Crystal & Space group & System & Functional & Minimum optical phonon frequency ω$_{min}$ at the Γ point (imaginary modes negative) [cm-1] \\
\hline
ordered Si$_{0.5}$Ge$_{0.25}$Sn$_{0.25}$ & P$\bar{4}$m2 & -1% [001] uniaxial strain & MACE-MPA-0 (machine-learned potential) & 88.80 \\
VTa$_{5}$C$_{2}$N$_{4}$ & Cm & - & PET-OMat-S (machine-learned potential) & 130.3 \\
SnSeTe & P6$_{3}$mc & using the MoSeTe cell parameters & rev-vdW-DF2 & 31.80 \\
TiS$_{2}$ & - & 2D form, using the TiSe$_{2}$ cell parameters & DFT (LDA) & 86.12 \\
CSi$_{3}$ & R3m & - & DFT (PBE) & 149.1 \\
Al$_{4}$P$_{2}$AsSb & Pmm2 & under 8 GPa pressure & DFT (PBEsol) & 50.54 \\
beta-AlCo & - & +1.5% [111] uniaxial strain & DFT (PBEsol) & 318.9 \\
C & Fd$\bar{3}$m & biaxially strained by -1% in the (001) plane & GFN1-xTB (tight binding) & 1337 \\
SnGeSSe & R3m & - & DFT (r2SCAN) & 57.29 \\
CaBe2CS & P3m1 & - & revPBE & 170.8 \\
AlCd$_{3}$ & P4/mmm & using the Ga$_{3}$Al cell parameters & PET-OMAD-S (machine-learned potential) & 68.26 \\
ScMgKH$_{6}$ & P$\bar{6}$m2 & - & MACE-MPA-0 (machine-learned potential) & -699.2 \\